DFT results

TiO2 in non-crystalline form, reaction Ti-O + HF → Ti-F + H-O of one molecule with one Ti-O bond, post-reaction configuration for one typical 1.95 Å bond, original first shell of the attacked Ti: 6 O, of the leaving O: 3 Ti at 107° and 135° to the bond; r²SCAN+rVV10 (remark: a learned potential made the glass; other bonds change too; the molecule splits at another bond first; the attacked bond doesn't fully break); r(Ti_attacked–O_leaving): 2.14 Å; Ti–F_mol distance at the attacked Ti: 2.01 Å; internuclear distance r from the transferred H to the F of the attacking molecule: 1.81 Å; interatomic distance between the departing O and the migrating H: 0.99 Å